First-principles data

bare Si(001)-2×1 in a supercell containing four dimers, reaction BH3(g) → BH2* + H* (dissociative adsorption) at the two atoms of one dimer (bare Si and bare Si), 1.18 nm² supercell
functional: r²SCAN+rVV10
product-state bond length of the newly formed B–Si bond: 1.95 Å
product-state bond length of the newly formed H–Si bond: 1.50 Å

amorphous gallium-zinc oxide (1:5 Ga:Zn), O atom (neighbours Ga at 1.85 Å (which has 4 O), Zn at 1.90 Å (4 O), Zn at 1.92 Å (3 O); 2.45 Å from the defect) at interstitial H (charge 0; as H on metal; nearest metals Zn at 1.6 Å, Zn at 1.7 Å, Zn at 2.6 Å, Zn at 2.7 Å and Ga at 3.3 Å)
functional: LAK on r²SCAN geometries
remark: a learned potential made the glass; the structure isn't a minimum in HSE06; this form is never the stable one in HSE06
one-third of the trace of the ¹⁷O hyperfine tensor: -13.8 MHz
smallest-magnitude principal component of the oxygen-17 hyperfine interaction: -1.4 MHz
intermediate-magnitude principal component of the oxygen-17 hyperfine interaction: -1.7 MHz
principal value of A(¹⁷O) with the largest magnitude: -38.4 MHz